Computed values

formula  symmetry  functional  result
Ti4C2BiSb  P-6m2, hexagonal  DFT-r2SCAN  Ti 3d electron count per atom (filled states) 2.9; occupied Ti 3d band centre relative to EF -2.54 eV; C 2p electron count per atom (filled states) 3.4; occupied C 2p band centre relative to EF -3.63 eV; Bi 6s electron count per atom (filled states) 1.8; occupied Bi 6s band centre relative to EF -11.84 eV
Ti6CSb2  I4/mmm, tetragonal  DFT-r2SCAN  Sb 5p electron count per atom (filled states) 3.8; occupied Sb 5p band centre relative to EF -4.25 eV
Ca3In3Ga8  Immm  DFT-r2SCAN  In 5s electron count per atom (filled states) 1.2; occupied In 5s band centre relative to EF -5.27 eV; In 5p electron count per atom (filled states) 2.1; occupied In 5p band centre relative to EF -3.47 eV; Ga 4s electron count per atom (filled states) 1.1; occupied Ga 4s band centre relative to EF -6.50 eV
CaPd3P2  C2/m, monoclinic  DFT-r2SCAN  Pd 4d electron count per atom (filled states) 9.2; occupied Pd 4d band centre relative to EF -3.63 eV; P 3p electron count per atom (filled states) 3.9; occupied P 3p band centre relative to EF -4.18 eV
YCu2GaSi  I4mm, tetragonal  DFT-r2SCAN  Ga 4p electron count per atom (filled states) 2.6; occupied Ga 4p band centre relative to EF -2.98 eV; Si 3p electron count per atom (filled states) 3.2; occupied Si 3p band centre relative to EF -3.38 eV
Y2MnSnO6  R3  r2SCAN+U  Sn 5p electron count per atom (filled states) 0.9; occupied Sn 5p band centre relative to the VBM -4.84 eV; O 2p electron count per atom (filled states) 5.0; occupied O 2p band centre relative to the VBM -3.17 eV
Zr2TaC3  Pnma, orthorhombic  DFT-r2SCAN  Zr 4d electron count per atom (filled states) 2.8; Ta 5d electron count per atom (filled states) 3.6; C 2p electron count per atom (filled states) 3.3; occupied C 2p band centre relative to EF -3.61 eV
Ba4Y3F17  P1, triclinic  DFT-r2SCAN  Ba 5p electron count per atom (filled states) 5.9; occupied Ba 5p band centre relative to the VBM -8.69 eV; Y 4d electron count per atom (filled states) 0.9; occupied Y 4d band centre relative to the VBM -2.66 eV; F 2p electron count per atom (filled states) 5.7; occupied F 2p band centre relative to the VBM -1.73 eV
LiPd2Pb  Fm-3m, cubic  DFT-r2SCAN  Pd 4d electron count per atom (filled states) 9.5; occupied Pd 4d band centre relative to EF -2.93 eV; Pb 6s electron count per atom (filled states) 1.5; occupied Pb 6s band centre relative to EF -9.38 eV; Pb 6p electron count per atom (filled states) 2.8; occupied Pb 6p band centre relative to EF -3.31 eV
Rb2CeScSe4  P2/m, monoclinic  r2SCAN+rVV10  Se 4p electron count per atom (filled states) 4.9; occupied Se 4p band centre relative to the VBM -2.95 eV
Ba2Au5Bi3  Ibam, orthorhombic  r2SCAN+rVV10  Bi 6p electron count per atom (filled states) 3.8; occupied Bi 6p band centre relative to EF -3.09 eV
Hg3OCl2  P-1, triclinic  r2SCAN+rVV10  Hg 5d electron count per atom (filled states) 9.9; occupied Hg 5d band centre relative to the VBM -5.60 eV; O 2p electron count per atom (filled states) 5.2; occupied O 2p band centre relative to the VBM -2.56 eV; Cl 3p electron count per atom (filled states) 5.6; occupied Cl 3p band centre relative to the VBM -2.33 eV